First-principles data

Compound  Case  Method  Remark  Segregation energy from the film's middle (negative if favorable) [eV per Ca]
vacuum-separated ZrO₂ (001) slab containing 6 cation layers and constructed from the monoclinic structure (space group P21/c)  2×1 lateral cell (54 Å²), no adsorbates, 1 substitutional Ca at Zr sites and 1 V_O, dopants in the subsurface cation layer  one-shot HSE06 on r²SCAN+rVV10 orbitals and geometries  the same calculation in r2SCAN+rVV10 missed its lab check; includes a move of the O vacancy to the surface; the doped film is only metastable with the dopants in the middle  -0.922